As3Mg2PSn2 in C2, no. 5 by PBEsol => conduction-band effective mass 0.07 m_e
Br2Cl4Cs2Zr in C2/m, no. 12 by vdW-DF2 (remark: doubtful) => conduction-band effective mass 2.61 m_e
barium hafnium tin oxide Ba4HfSnO8 in Cmmm, no. 65 by LDA => conduction-band effective mass 0.51 m_e
AsPS6Ti in R3, no. 146 by rVV10 => conduction-band effective mass 1.91 m_e
CsF4O2OsRb in Cm, no. 8 by PBEsol (remark: doubtful) => conduction-band effective mass 3.99 m_e
BrOSr in C2/m, no. 12 by rVV10 (remark: doubtful) => conduction-band effective mass 1.66 m_e
ZnTlAlSeS2Te in P1 by r2SCAN => conduction-band effective mass 0.22 m_e
CuInGeTe3Se in P1 by PBEsol (remark: doubtful) => conduction-band effective mass 0.34 m_e
O4SbY in P21/c, no. 14 by r2SCAN+D3(BJ) => conduction-band effective mass 0.44 m_e
Ag2BaSe2SiTe2 in C2, no. 5 by r2SCAN => conduction-band effective mass 0.44 m_e
Cd3S4Se2Zn3 in P3m1, no. 156 by PBEsol => conduction-band effective mass 0.12 m_e
indium gallium nitride InGa6N7 in R3m, no. 160 by PBEsol => conduction-band effective mass 0.12 m_e